Simulation summary

Calculations on an O atom (bonded to 1 In and 2 Ga at 1.82 to 2.04 Å) in amorphous InGaZnO₄ quenched at 270 K/ps (defect-free, quenched sample 8) with r2SCAN with semicore states (remark: such values missed their lab check; a learned potential made the glass) yield a NQCC C_Q for ¹⁷O of 4.82 MHz. With LAK on r2SCAN geometries, we obtain for an O atom (bonded to 4 In; 3.55 Å from the defect) at interstitial H (charge -1; as a hydroxyl; nearest metals In at 2.5 Å, In at 2.8 Å, In at 2.8 Å, In at 3.1 Å and In at 3.4 Å) in indium zinc oxide (amorphous, 2 In per 1 Zn) (remark: such values missed their lab check; a learned potential made the glass; metals trap two of the electrons, and in HSE06 such forms are almost never as stable as charge +1; includes a lasting rearrangement of the glass) a NQCC C_Q for ¹⁷O of -1.78 MHz. Calculations on an O atom (bonded to 1 Ga and 3 Zn at 1.84 to 2.26 Å) in amorphous In-Ga-Zn oxide (In:Ga:Zn = 1:3:6) (defect-free, quenched sample 1) with HSE06 on r2SCAN geometries (remark: such values missed their lab check; a learned potential made the glass; the sign means little, as η is near 1) yield a NQCC C_Q for ¹⁷O of 4.04 MHz. Calculations on an O atom (bonded to 4 In; 3.76 Å from the defect) at interstitial H (charge -1; as a hydroxyl; nearest metals In at 2.2 Å, In at 2.4 Å, In at 2.5 Å, In at 3.0 Å and In at 3.4 Å) in amorphous-phase In₂O₃ with r2SCAN meta-GGA (remark: such values missed their lab check; a learned potential made the glass; it may ionize in a larger cell; metals trap two of the electrons, and in HSE06 such forms are almost never as stable as charge +1; the sign means little, as η is near 1) yield a NQCC C_Q for ¹⁷O of 2.36 MHz and an asymmetry ηQ of the quadrupole coupling tensor of 0.99. With r2SCAN meta-GGA, we obtain for an O atom (bonded to 2 In and 1 Zn; 2.82 Å from the defect) at an O vacancy holding two H (charge 0; as two H on metals; the missing O was bonded to 3 In; nearest metals In at 2.0 Å, In at 2.4 Å, In at 2.5 Å, In at 2.6 Å and In at 3.1 Å) in a-InGaZnO (In:Ga:Zn = 5:1:6) (remark: such values missed their lab check; a learned potential made the glass; includes a lasting rearrangement of the glass) a NQCC C_Q for ¹⁷O of 5.17 MHz and an asymmetry ηQ of the quadrupole coupling tensor of 0.37. With r2SCAN meta-GGA, we obtain for an O atom (bonded to 2 In and 2 Zn; 3.18 Å from the defect) at an O vacancy (charge 0; the missing O was bonded to 2 In and 2 Zn; nearest metals Zn at 1.6 Å, In at 1.9 Å, In at 2.2 Å, Zn at 2.4 Å and In at 3.5 Å) in a-InGaZnO (In:Ga:Zn = 2:1:1) (remark: such values missed their lab check; a learned potential made the glass) a NQCC C_Q for ¹⁷O of -1.79 MHz and an asymmetry ηQ of the quadrupole coupling tensor of 0.81. With HSE06 on r2SCAN geometries, we obtain for an O atom (bonded to 3 Ga at 1.81 to 1.98 Å) (the higher in coupling of 2 such) in indium gallium oxide (amorphous, 1 In per 5 Ga) (defect-free, quenched sample 2) (remark: such values missed their lab check; a learned potential made the glass) a NQCC C_Q for ¹⁷O of 3.79 MHz. Calculations on an O atom (bonded to 4 Zn at 1.95 to 2.02 Å) in gallium zinc oxide (amorphous, 1 Ga per 2 Zn) (defect-free, quenched sample 2) with LAK on r2SCAN geometries (remark: such values missed their lab check; a learned potential made the glass) yield a NQCC C_Q for ¹⁷O of 3.72 MHz. Calculations on an O atom (bonded to 3 In and 1 Zn; 2.73 Å from the defect) at an O vacancy (charge +2; the missing O was bonded to 3 In and 1 Zn; nearest metals Zn at 2.1 Å, In at 2.4 Å, In at 2.6 Å, In at 2.7 Å and Zn at 2.8 Å) in indium zinc oxide (amorphous, 1 In per 1 Zn) with LAK on r2SCAN geometries (remark: such values missed their lab check; a learned potential made the glass) yield a NQCC C_Q for ¹⁷O of 2.71 MHz. With HSE06 on r2SCAN geometries, we obtain for an O atom (bonded to 1 In, 1 Ga and 2 Zn; 2.86 Å from the defect) at an O vacancy holding one H (charge +1; as H on metal; the missing O was bonded to 3 Ga; nearest metals Ga at 1.9 Å, Ga at 2.3 Å, Ga at 2.3 Å, Zn at 2.5 Å and Ga at 3.4 Å) in a-InGaZnO (In:Ga:Zn = 1:2:1) (remark: such values missed their lab check; a learned potential made the glass) a NQCC C_Q for ¹⁷O of -3.78 MHz. With HSE06 on r2SCAN geometries, we obtain for an O atom (bonded to 3 Ga; 3.20 Å from the defect) at interstitial H (charge -1; as a hydroxyl; nearest metals Ga at 2.4 Å, Ga at 2.4 Å, Ga at 2.8 Å, Ga at 3.0 Å and Ga at 3.3 Å) in amorphous Ga2O3 (remark: such values missed their lab check; a learned potential made the glass; metals trap two of the electrons, and in HSE06 such forms are almost never as stable as charge +1; includes a lasting rearrangement of the glass) a NQCC C_Q for ¹⁷O of 5.64 MHz. Calculations on an O atom (bonded to 1 Ga and 3 Zn at 1.81 to 2.04 Å) in a-InGaZnO (In:Ga:Zn = 1:3:2) (defect-free, quenched sample 4) with r2SCAN with semicore states (remark: such values missed their lab check; a learned potential made the glass; the sign means little, as η is near 1) yield a NQCC C_Q for ¹⁷O of 2.71 MHz. Calculations on an O atom (bonded to 3 In; 3.77 Å from the defect) at interstitial H (charge -1; as H on metal; nearest metals In at 1.9 Å, In at 2.1 Å, In at 2.9 Å, In at 3.0 Å and Zn at 3.4 Å) in a-InGaZnO (In:Ga:Zn = 4:1:1) with HSE06 on r2SCAN geometries (remark: such values missed their lab check; a learned potential made the glass; usually not the lowest form at this charge) yield a NQCC C_Q for ¹⁷O of 4.19 MHz. Calculations on an O atom (bonded to 2 In and 1 Zn; to 2 In and 2 Zn without the defect; 2.97 Å from the defect) at interstitial H (charge -1; as a hydroxyl; nearest metals Zn at 2.5 Å, In at 2.7 Å, Ga at 2.7 Å, Ga at 2.9 Å and Ga at 3.0 Å) in a-InGaZnO (In:Ga:Zn = 2:1:2) with r2SCAN meta-GGA (remark: such values missed their lab check; a learned potential made the glass; it may ionize in a larger cell; metals trap two of the electrons, and in HSE06 such forms are almost never as stable as charge +1; includes a lasting rearrangement of the glass) yield a NQCC C_Q for ¹⁷O of 4.17 MHz and an asymmetry ηQ of the quadrupole coupling tensor of 0.70. With HSE06 on r2SCAN geometries, we obtain for an O atom (bonded to 2 In and 1 Ga at 1.90 to 2.11 Å) in a-InGaZnO (In:Ga:Zn = 4:2:3) (defect-free, quenched sample 1) (remark: such values missed their lab check; a learned potential made the glass) a NQCC C_Q for ¹⁷O of 5.35 MHz. Calculations on an O atom (bonded to 4 In; 3.93 Å from the defect) at interstitial H (charge -1; as H on metal; nearest metals In at 1.8 Å, In at 2.2 Å, Ga at 2.9 Å, In at 3.0 Å and Zn at 3.7 Å) in amorphous In-Ga-Zn oxide (In:Ga:Zn = 3:1:1) with LAK on r2SCAN geometries (remark: such values missed their lab check; a learned potential made the glass; usually not the lowest form at this charge; includes a lasting rearrangement of the glass) yield a NQCC C_Q for ¹⁷O of 1.35 MHz. With HSE06 on r2SCAN geometries, we obtain for an O atom (bonded to 1 In, 1 Ga and 1 Zn at 1.82 to 2.19 Å) in a-InGaZnO (In:Ga:Zn = 1:1:2) (defect-free, quenched sample 5) (remark: such values missed their lab check; a learned potential made the glass) a NQCC C_Q for ¹⁷O of 4.82 MHz. With r2SCAN meta-GGA, we obtain for an O atom (bonded to 2 In and 2 Zn; 3.40 Å from the defect) at an O vacancy (charge 0; the missing O was bonded to 3 In and 1 Zn; nearest metals In at 1.7 Å, In at 1.8 Å, In at 2.7 Å, Zn at 2.7 Å and In at 3.6 Å) in a-InGaZnO (In:Ga:Zn = 5:1:3) (remark: such values missed their lab check; a learned potential made the glass) a NQCC C_Q for ¹⁷O of -1.91 MHz and an asymmetry ηQ of the quadrupole coupling tensor of 0.75. Calculations on an O atom (bonded to 1 In and 3 Zn; 3.68 Å from the defect) at interstitial H (charge +1; as a hydroxyl; nearest metals Zn at 2.4 Å, Zn at 2.4 Å, Zn at 2.5 Å, Zn at 2.9 Å and Zn at 2.9 Å) in indium zinc oxide (amorphous, 1 In per 3 Zn) with LAK on r2SCAN geometries (remark: such values missed their lab check; a learned potential made the glass) yield a NQCC C_Q for ¹⁷O of -1.80 MHz. With r2SCAN meta-GGA, we obtain for an O atom (bonded to 1 Ga and 3 Zn; 3.39 Å from the defect) at an O vacancy (charge +2; the missing O was bonded to 4 Zn; nearest metals Zn at 1.9 Å, Zn at 2.4 Å, Zn at 2.7 Å, Zn at 2.8 Å and Ga at 3.1 Å) in gallium zinc oxide (amorphous, 1 Ga per 5 Zn) (remark: such values missed their lab check; a learned potential made the glass; includes a lasting rearrangement of the glass) a NQCC C_Q for ¹⁷O of 2.21 MHz and an asymmetry ηQ of the quadrupole coupling tensor of 0.76. With r2SCAN meta-GGA, we obtain for an O atom (bonded to 2 Ga and 1 Zn at 1.84 to 1.95 Å) in gallium zinc oxide (amorphous, 2 Ga per 1 Zn) (defect-free, quenched sample 2) (remark: such values missed their lab check; a learned potential made the glass) a NQCC C_Q for ¹⁷O of 4.46 MHz and an asymmetry ηQ of the quadrupole coupling tensor of 0.66. Calculations on an O atom (bonded to 2 In and 1 Ga at 1.81 to 2.21 Å) in a-InGaZnO (In:Ga:Zn = 2:2:1) (defect-free, quenched sample 6) with r2SCAN with semicore states (remark: such values missed their lab check; a learned potential made the glass) yield a NQCC C_Q for ¹⁷O of 5.02 MHz. Calculations on an O atom (bonded to 1 In, 2 Ga and 1 Zn at 1.88 to 2.41 Å) in a-InGaZnO (In:Ga:Zn = 1:4:1) (defect-free, quenched sample 1) with LAK on r2SCAN geometries (remark: such values missed their lab check; a learned potential made the glass) yield a NQCC C_Q for ¹⁷O of -3.39 MHz.